Computed values

Compound & System & Functional & Remark & Result \\
\hline
atomic F on the Ru(0001) surface & the most weakly bound atom of an adsorbed layer of 10.5 F atoms/nm² (6 per cell), with the others left on the surface, most stable site & rev-vdW-DF2 & - & maximum displacement d_max of any host atom in response to all F in the supercell 0.08 Å; energy cost of the host-lattice distortion caused by all F atoms in the cell together 0.18 eV \\
the gas-phase dissociation As(iPr)Cl2⁻ → AsCl2 + iPr⁻ & - & ωB97M-V//ωB97X-D3(BJ) & not checked against measurements & dissociation energy at 0 K 4.20 eV \\